Computed values

orthorhombic lithium metatantalate (Cmcm, No. 63) by rev-vdW-DF2 (remark: doubtful: it includes the strain energy of another functional's geometry) → total energy with respect to the R3c structure 211.9 meV atom⁻¹